Computed values

Ti$_{5}$Te$_{4}$ (space group I4/m) by r2SCAN (remark: doubtful: it relaxed to a cell whose proportions differ from the given one's by over 8%) => heat of formation -0.30 eV atom⁻¹
NbW$_{4}$Mo (space group C2/m) by HSE06 => heat of formation -0.06 eV atom⁻¹
Sr$_{2}$YFeO$_{6}$ (space group Fm$\bar{3}$m) by LAK => heat of formation -2.75 eV atom⁻¹
La$_{2}$Zn$_{3}$Si (space group Fmmm) by optB88-vdW (remark: doubtful: it includes the strain energy of another functional's geometry) => heat of formation -0.49 eV atom⁻¹
Ca$_{2}$YTe$_{3}$ (space group P$\bar{3}$m1) by r2SCAN => heat of formation -1.79 eV atom⁻¹
CsCrSO6 (space group P312) by r2SCAN => heat of formation -1.49 eV atom⁻¹
TaMn$_{4}$Au (space group F$\bar{4}$3m) by TM => heat of formation 0.01 eV atom⁻¹
Zr2Au4Mg3 (space group P-3m1) by PET-MAD-S 1.6 (machine-learned potential) => heat of formation -0.51 eV atom⁻¹
LaPt2As (space group I-42d) by r2SCAN => heat of formation -0.92 eV atom⁻¹
ZrRhPdCo (space group Pmmm) by PET-OMat-S (machine-learned potential) => heat of formation -0.53 eV atom⁻¹
Li$_{3}$MgPd$_{4}$Zn$_{4}$ (space group Cm) by r2SCAN => heat of formation -0.49 eV atom⁻¹
ZrNbSn$_{2}$S$_{8}$ (space group Pm) by r2SCAN+D3(BJ) => heat of formation -1.00 eV atom⁻¹
AgCuZnSiSe4 (space group I-4) by HSE06 => heat of formation -0.51 eV atom⁻¹
Hf$_{4}$RhCu (space group Cmmm) by r2SCAN => heat of formation -0.41 eV atom⁻¹
MgAuSn$_{2}$ (space group Cmcm) by revTPSS (remark: doubtful: it includes the strain energy of another functional's geometry) => heat of formation -0.23 eV atom⁻¹
KAg$_{2}$AsO$_{4}$ (space group I222) by MACE-MPA-0 (machine-learned potential) => heat of formation -1.14 eV atom⁻¹
ScTaAu$_{8}$ (space group P4/m) by PBEsol => heat of formation -0.33 eV atom⁻¹
Rb2NaLaF6 (space group #87) by PBEsol => heat of formation -3.28 eV atom⁻¹
perovskite lanthanum lutetium oxide by MACE-MPA-0+D3(BJ) (machine-learned potential) => heat of formation -3.83 eV atom⁻¹
V$_{2}$CrRuN$_{4}$ (space group P3m1) by RPA@r2SCAN => heat of formation -0.51 eV atom⁻¹
GeSeTe (space group Immm) by r2SCAN+D3(BJ)-ATM => heat of formation -0.11 eV atom⁻¹
CoAu$_{4}$Cu$_{3}$ (space group Pmmm) by r2SCAN => heat of formation 0.03 eV atom⁻¹
RbIBr$_{6}$ (space group R$\bar{3}$m) by LAK (remark: doubtful: it relaxed to a cell whose proportions differ from the given one's by over 8%) => heat of formation -0.71 eV atom⁻¹
Bi$_{4}$Sb$_{3}$Se (space group Pm) by PBEsol => heat of formation -0.04 eV atom⁻¹
Ti$_{2}$MoTe$_{6}$ (space group C2/m) by HSE06 (remark: doubtful: it includes the strain energy of another functional's geometry) => heat of formation -0.60 eV atom⁻¹
Li$_{2}$Y$_{2}$SiS$_{6}$ (space group Cc) by LDA (remark: doubtful: it includes the strain energy of another functional's geometry) => heat of formation -1.55 eV atom⁻¹
Ti$_{4}$Ir$_{2}$Co (space group R$\bar{3}$m) by LDA (remark: doubtful: it includes the strain energy of another functional's geometry) => heat of formation -0.56 eV atom⁻¹
YNi$_{2}$Zn (space group Pmma) by r2SCAN => heat of formation -0.42 eV atom⁻¹
Hf$_{5}$Te$_{4}$ (space group I4/m) by r2SCAN => heat of formation -0.72 eV atom⁻¹
TaAu$_{3}$Ni (space group C2/c) by PET-OMat-S (machine-learned potential) => heat of formation -0.06 eV atom⁻¹
Ca$_{2}$Ag$_{2}$ZrSe$_{4}$S (space group Cm) by BLYP (remark: doubtful: it includes the strain energy of another functional's geometry) => heat of formation -1.30 eV atom⁻¹
Hf$_{6}$Zn$_{4}$CdSi (space group Cmmm) by r2SCAN => heat of formation -0.21 eV atom⁻¹